tantalum nitride (TaN) (P-6m2), substrate-free layer, 1.3 nm thick, parallel to the (0001) plane, 9 atomic layers, symmetric Ta termination by DFT (r2SCAN) (remark: this method missed its lab check on elements' work functions; magnetic here, unlike the bulk, perhaps spuriously) -> Φ 5.14 eV
hydroxylated α-Al2O3(0001), with 15.3 bridging OH per nm², band of the bend of OH bonded to two Al (mixed with the bend of OH bonded to two Al and Hf; the lower in wavenumber of 2 such; one mode per cell) at the reacting site after the step O-H* + HfCl4 → O-HfCl3* + HCl, 1.4 nm² cell by DFT (PBEsol) (remark: such values missed their lab check in r2SCAN+rVV10; the product may have lower forms) -> harmonic frequency 814 cm-1
(2×2)-O/Ru(0001) (0.25 ML, hcp hollow), Cl atom (bonded to Hf, and to Ru of the surface; one of 2 alike) of intact adsorbed HfCp2Cl2, adsorbed at an areal density of 0.99/nm² by PBEsol ΔSCF on r²SCAN+rVV10 geometries (remark: not checked against measurements) -> core-level Cl 2p3/2 binding-energy shift (relative to Cl bonded to Hf in gaseous HfCp2Cl2, after adding the adsorbate-free surface's work function) -0.52 eV
the reaction SiH2N(C(CH3)(NCH3))(CH3)* → Me-amd* + SiH2* on Ni(111), Me-amd: N,N'-dimethylacetamidinate by harmonic transition-state theory on optB88-vdW//rev-vdW-DF2 (remark: the same calculation in rev-vdW-DF2 missed its lab check on barriers) -> lg(k$_{fwd}$/s⁻¹) at 200 °C 10.0, lg(k$_{fwd}$/s⁻¹) at 300 °C 10.6, lg(k$_{fwd}$/s⁻¹) at 400 °C 11.0, log₁₀(k_−1/s⁻¹), reverse step, per site with θ = 1 for each reacting adsorbate, T = 300 °C 9.9
dual cation-doped m-Hf$_{0.5}$Zr$_{0.5}$O$_{2}$ (P21/c) with Al on 6.25% and Si on 3.12% of cation sites and charge-compensating vacancies on 1.56% of O sites, fully relaxed, single Zr$_{15}$Hf$_{14}$Al$_{2}$SiO$_{63}$ SQS by DFT (PBEsol) (remark: not checked against measurements) -> shortest lattice parameter of the pseudocubic cell 5.104 Å, intermediate pseudocubic lattice constant 5.135 Å, long-axis lattice parameter of the pseudocubic cell 5.301 Å
H interstitial in amorphous In-Ga-Zn-O (In:Ga:Zn = 2:3:1), simulation cell of 174 atoms, sample ID 2, Fermi level at the conduction band bottom, energies vs. ½H$_{2}$ by HISS (remark: a learned potential made the glass; not checked against measurements; includes a lasting rearrangement of the glass) -> ΔE$_{f}$ of OH adjacent to two trapped electrons at its lowest-energy site (q = -1) -0.28 eV
wurtzite AlN with Ca on 8.33% of the cation sites and Ti on 8.33% of the cation sites, stress-free, one quasi-random Al40Ca4Ti4N48 cell, lowest unconstrained path found for polarization reversal in 48 formula units by r²SCAN+rVV10 -> V$_{TS}$ per cation 22.47 Å^3, c/a ratio in the transition-state geometry 1.605, calculated E$_{gap}$ (at the transition state) 2.13 eV
aluminum antimonide (AlSb) (F-43m), positive Frank partial dislocation, b = 1/3⟨111⟩, ξ = ⟨110⟩, SF plane (111), best core geometry from the search, dipole configuration under periodic boundary conditions, core spacing 23 Å by DFT (r2SCAN) (remark: not checked against measurements; a split core, whose energy depends on the cell) -> E$_{core}$ (r$_{c}$ = b, mean of Al and Sb cores) 0.632 eV/Å, average line energy of the Al- and Sb-terminated dislocation cores, sum of core, elastic strain and fault terms 0.825 eV/Å
aqueous cleavage of the Si-O bond of Si(OH)3-OAl(OH)3⁻ (a cluster model of a silicate of Al) by HF with H3O⁺, associative mechanism, 3 additional explicit waters, preformed etchant complex at 1 mol/L by ωB97M-V/C-PCM//B3LYP-D4 (remark: this method missed its lab check; the metal has fewer neighbors than in many solids, so may react far more easily than its film; the metal may hold too few waters; forms with a further bridge, which can be much lower, were left out) -> overall free-energy barrier ΔG‡ (25 °C, largest climb from the reactants or any earlier minimum) 61.4 kJ mol⁻¹, lg(k/s⁻¹) per bond from Eyring theory at 25 °C and c(preassociated etchant) = 1 mol/L 2.0
disilicon dinitride oxide (Si$_{2}$N$_{2}$O) (Cmc2$_{1}$), P-on-Si substitution ($\mathrm{P_{Si}}$), charge 0, spin 1/2, about C1 symmetry, nucleus: N with 1 P at 1.70 Å and 2 Si at 1.73 to 1.75 Å, 1.7 Å from the atom with the most spin by hybrid DFT (HSE06) (remark: this charge is never the stable one) -> ¹⁴N principal hyperfine coupling constant (smallest in magnitude) 22.5 MHz, intermediate-magnitude principal value of the ¹⁴N hyperfine tensor 22.6 MHz, largest-magnitude principal component of the nitrogen-14 hyperfine interaction 28.4 MHz, core polarisation term of the ¹⁴N isotropic HFCC -1.21 MHz
dissociative attachment process e + LaOF → O⁻ + LaF in the gas phase by r²SCAN-D4//ωB97X-D3(BJ) (remark: not checked against measurements) -> thermodynamic threshold energy at 0 K 5.86 eV
polar Pca2₁ HfO$_{2}$ with cation-site fractions of 3.12% Ba and 6.25% Nb, fully relaxed, single Hf$_{29}$Nb$_{2}$BaO$_{64}$ SQS by r²SCAN+rVV10 -> O effective coordination number 3.3, average bond length of O 2.125 Å
an isolated pair of neutral He and Kr atoms, lowest electronic state found, positive if the Kr end is positive by scalar-relativistic r²SCAN -> dipole moment μ at an interatomic distance of 2.2 Å -0.25 D, dipole moment μ at an interatomic distance of 2.4 Å -0.16 D, dipole moment μ at an interatomic distance of 2.6 Å -0.10 D, dipole moment μ at an interatomic distance of 2.8 Å -0.06 D, dipole moment μ at an interatomic distance of 3 Å -0.04 D
wurtzite AlN with Mg on 25% of the cation sites and Zr on 25% of the cation sites, stress-free, one quasi-random Al24Mg12Zr12N48 cell, uniform polarization reversal through the layered hexagonal structure by r²SCAN+rVV10 (remark: not checked against measurements) -> activation barrier for ferroelectric switching 46.5 meV per formula unit, energy of the polarization-reversed state with respect to the starting state, for a fixed dopant arrangement -2.4 meV per formula unit, ferroelectric polarization P$_{s}$ along c, half of the total reversal 2P_s 99.2 μC cm⁻²
missing O atom near the interface of an Al$_{2}$O$_{3}$ film on Al$_{0.25}$Ga$_{0.75}$N(0001), N-face (000-1) Al$_{0.25}$Ga$_{0.75}$N/a-Al$_{2}$O$_{3}$ interface 2, site 3.9 Å into the Al$_{2}$O$_{3}$, bonded to 4 Al, E$_{F}$ = E$_{VBM}$ of Al$_{0.25}$Ga$_{0.75}$N, μ from O$_{2}$ molecules by hybrid DFT (HSE06) (remark: one site in one model; not checked against measurements) -> E^f (q = +1) 3.34 eV, E^f (q = 0) 6.66 eV
dual cation-doped m-Hf$_{0.5}$Zr$_{0.5}$O$_{2}$ (P21/c) with Gd on 12.5% and Ti on 6.25% of cation sites and charge-compensating vacancies on 3.12% of O sites, fully relaxed, single Hf$_{13}$Zr$_{13}$Gd$_{4}$Ti$_{2}$O$_{62}$ SQS by DFT (r2SCAN) (remark: not checked against measurements; the polar phase is strongly distorted) -> E − E_Pca2_1 -25.1 meV per formula unit
gaseous SiH(SH)⁺, doublet, cation of: hydrido(sulfanyl)silicon by ωB97X-D3(BJ) -> harmonic frequency 1 of 6 (lowest to highest) 490 cm-1, harmonic frequency 2 of 6 (lowest to highest) 567 cm-1, harmonic frequency 3 of 6 (lowest to highest) 638 cm-1, harmonic frequency 4 of 6 (lowest to highest) 847 cm-1, harmonic frequency 5 of 6 (lowest to highest) 2209 cm-1, harmonic frequency 6 of 6 (lowest to highest) 2692 cm-1
Ge-doped 4H-SiC (P6₃mc, 1.56% of C sites substituted, 7.6×10²⁰ cm⁻³), neutral impurity under periodic boundary conditions, cubic-like (k) site surrounded by 4 Si, site-symmetry group 3m, cell held at the undoped r2SCAN lattice, without spin-orbit coupling by HSE06 on r²SCAN geometries (remark: not checked against measurements; another form is close in energy, and other methods may prefer it; the valence band edge is ill-defined) -> calculated centre of gravity of the impurity band in the band gap above the top of the valence band 0.28 eV, calculated lower edge of the impurity band (IB) in the bandgap relative to E$_{V}$ 0.12 eV, calculated high-energy edge of the impurity band in the forbidden gap, measured from the top of the valence band 0.45 eV, in-gap impurity band filling 100 %, weight of the in-gap impurity states on the Ge site 24 %, projection of the in-gap impurity band onto the atoms adjacent to Ge 17 %
BiCl$_{3}$ adsorbed on the α-cristobalite SiO$_{2}$ (101) surface (4.9 single silanols nm⁻²), intact molecule, surface coverage 0.61 nm^-2 by r²SCAN+rVV10 -> sum of the net atomic Bader charges over the adsorbate 0.00 e, vacuum level shift ΔE$_{vac}$ due to adsorption 0.61 eV
SiBrI$_{3}$ on Si-terminated C54-TiSi$_{2}$(111) by r²SCAN+rVV10//rev-vdW-DF2 (remark: the same calculation in rev-vdW-DF2 missed its lab check on binding energies) -> ΔG of adsorption at 200 °C and a pressure of 10 Pa, harmonic adsorbate model 0.66 eV, ΔG of adsorption at 300 °C and a pressure of 10 Pa, harmonic adsorbate model 0.93 eV, ΔG of adsorption at 400 °C and a pressure of 10 Pa, harmonic adsorbate model 1.20 eV
bare tungsten(110), reaction Hf(MeCp)2Me(OMe) → Hf(MeCp)2(OMe)* + Me* (Hf(MeCp)2Me(OMe) = methoxo(methyl)bis(methylcyclopentadienyl)hafnium) at a full inhibitor layer of 3-hexyne (bound by hexyne → C6H9* + ½ H2; 3.4 per nm²), less one molecule per cell,, supercell area 1.48 nm², p$_{gas}$ = 10 Pa by transition-state theory on rev-vdW-DF2//r²SCAN+rVV10 (remark: not checked against measurements; from a constrained structure, not a true saddle; the product can fall back, so it assumes a further step that takes 1 s; with estimated vibrations) -> log10 of the site-normalised net rate (s⁻¹) at 150 °C, parallel reactions not considered -23.4, log10 of the site-normalised net rate (s⁻¹) at 250 °C, parallel reactions not considered -22.3, log10 of the site-normalised net rate (s⁻¹) at 350 °C, parallel reactions not considered -21.4
wurtzite-structure AlN containing 8.33 at.% magnesium and 8.33 at.% hafnium relative to total cations, (0001) film, equibiaxial strain -1%, one SQS realization, cell contents Al$_{40}$Mg$_{4}$Hf$_{4}$N$_{48}$ by DFT (r2SCAN) (remark: not checked against measurements) -> unit-cell parameter a 3.143 Å, c-axis length 5.044 Å
Si(110)-H surface (one H on each top Si atom) at an adsorbed HCl coverage of 3.2 per nm², removal of one surface atom as SiHCl2(g), 1.25 nm² slab cell by rev-vdW-DF2//r²SCAN+rVV10 (remark: not checked against measurements; a rebuilt layer, which a real surface needn't reach; an upper bound) -> lowest-energy removal cost among the sites examined, any ligands taken off the surface 2.83 eV
decomposition of the SiI adsorbate to I and Si adatoms on molybdenum (110) by RPBE//rev-vdW-DF2 (remark: not checked against measurements) -> reaction energy at infinite separation of the adsorbed species -0.91 eV
amorphous InGaZnO_x (In/Ga/Zn molar ratio 4/1/1), O atom (neighbours Ga at 1.81 Å (which has 4 O), In at 2.18 Å (6 O), In at 2.20 Å (5 O); 2.52 Å from the defect) at an O vacancy (charge +2; the missing O was bonded to 3 In and 1 Ga; nearest metals In at 2.2 Å, Ga at 2.2 Å, In at 2.4 Å, In at 2.7 Å and Zn at 3.0 Å) by LAK on r²SCAN geometries (remark: such values missed their lab check; a learned potential made the glass; includes a lasting rearrangement of the glass) -> ¹⁷O quadrupolar coupling constant C_Q 5.55 MHz, quadrupolar asymmetry 0.31
wurtzite Al$_{0.67}$Sc$_{0.33}$N alloyed with Si at 2.08% of the metal sites and C at 2.08% of the non-metal sites, fully relaxed, single Al$_{31}$Sc$_{16}$SiCN$_{47}$ SQS by DFT (r2SCAN) (remark: not checked against measurements) -> unit-cell parameter a 3.266 Å, c-axis length 5.002 Å
amorphous gallium zinc oxide with an atomic Ga:Zn ratio of 5:1, O atom (bonded to 2 Ga and 1 Zn; 3.61 Å from the defect) at interstitial H (charge -1; as H on metal; nearest metals Ga at 1.5 Å, Ga at 2.0 Å, Ga at 3.2 Å, Zn at 3.3 Å and Ga at 3.6 Å) by LAK on r²SCAN geometries (remark: such values missed their lab check; a learned potential made the glass; usually not the lowest form at this charge; includes a lasting rearrangement of the glass) -> ¹⁷O quadrupolar coupling constant C_Q 5.16 MHz
molecule of O$_{2}$ occupying an interstice in an amorphous oxide of In and Zn in the atomic ratio 1:1, void-adjacent site where it sits as triplet O$_{2}$ in charge state 0, neither O bonded to a metal by HISS (remark: a learned potential made the glass; not checked against measurements, and a related check on crystals missed; one site in one model) -> (2−/0) defect level below the bottom of the conduction band 0.62 eV, (1−/0) defect level below the bottom of the conduction band 0.91 eV, (2−/1−) defect level below the bottom of the conduction band 0.33 eV
amorphous InGaZnO$_{4}$ with a surface OH density of 6.9 nm⁻², Cl atom (in Cl4Ta; bonded to Ta, and to In of the surface) of reacted TaCl5 (split into Cl4Ta (on In and O) and Cl (on Ga)), adsorbed at an areal density of 0.86/nm² by HSE06 ΔSCF on r²SCAN+rVV10 geometries (remark: its lab check passed, but had no case like this; one small patch, and a learned potential made the glass; the surface is metastable, as it has a lower form; other products may be lower) -> Cl 2p3/2 core ionization energy (relative to the vacuum level of the surface with no adsorbate, calibrated using one experimental peak) 203.46 eV
gas-phase reaction AlH2(SiMe3) → AlH + SiHMe3 by transition-state theory on ωB97M(2)//PBE0-D3(BJ) (remark: not checked against measurements) -> common logarithm of the unimolecular rate coefficient in the high-pressure limit (s⁻¹), 200 °C -5.8, common logarithm of the unimolecular rate coefficient in the high-pressure limit (s⁻¹), 300 °C -2.6, common logarithm of the unimolecular rate coefficient in the high-pressure limit (s⁻¹), 400 °C -0.4
platinum (111) surface with adsorbed NH$_{3}$, slab cell with a surface area of 1.29 nm² by rev-vdW-DF2 (remark: at best metastable in rev-vdW-DF2) -> integral adsorption energy per adsorbate at 6.2 nm⁻² (negative if bound) -0.56 eV
substitutional Zn at a top-layer Al site of the Al/Rh-terminated RhAl(110) surface by BEEF-vdW on rescaled rev-vdW-DF2 geometries (remark: the same calculation in rev-vdW-DF2 missed its lab check on pure metals) -> E$_{f}$(Zn_Al) with respect to solid Zn and Al 0.78 eV, E$_{seg}$ (vs. equivalent site 4.3 Å deep, negative when this site is preferred) -0.29 eV